DFT results

## alpha-quartz SiO2 (P3221), Al on Si's site next to interstitial Na, charge 0, atom: Na with 6 O at 2.16 to 2.65 Å, part of the defect
HSE06 ΔSCF on r2SCAN geometries results
remark: such values missed their lab check, which had only other elements
Na 1s binding energy minus that of interstitial sodium in charge state +1: -1.21 eV